Calculated properties

a (1 1 0)-oriented cubic InZnPt surface (F-43m, no. 216) (slab thickness = 10.9 Å) was studied in HSE12s+SOC (remark: doubtful), where its vacuum work function equals 4.30 eV.

Within DFT (r2SCAN), the (001) surface of Sc3Au2Ga4 (C2/m) (21.9 Å film) is found to have a surface energy per unit area of 1.13 J m-2.

orthorhombic Ru3V5 (Cmmm, no. 65) was studied in DFT-PBEsol, where its formation energy per atom equals -0.31 eV/atom.

a (0 0 1)-oriented tetragonal Cu4Pt3 surface (I4/mmm, no. 139) (slab thickness = 12.1 Å) was studied in optB88-vdW, where its vacuum work function equals 5.90 eV.

V(Se)^{×} (site 3 of 7) in trigonal W3NbSe7Te (P3m1, no. 156) (48-atom host supercell) was studied in rVV10, where its density of states N(E) averaged over approximately EF ± 0.4 eV equals 0.347 states/eV per atom.

a (0 1 0)-oriented monoclinic ordered Ga0.2Al0.8As0.4Sb0.6 surface (Cm, no. 8) (slab thickness = 6.3 Å) was studied in DFT (r2SCAN), where its computed band gap Eg equals 0.41 eV.

Within r²SCAN+SOC, monoclinic In2Pd4SnSbBi2 (Cm, no. 8) is found to have a density of states N(E) averaged over approximately EF ± 0.4 eV of 0.382 states/eV per atom.

a (1 1 0)-oriented orthorhombic AlYC surface (Cmcm, no. 63) (slab thickness = 13.0 Å) was studied in rMS-RPBEl, where its vacuum work function equals 2.98 eV.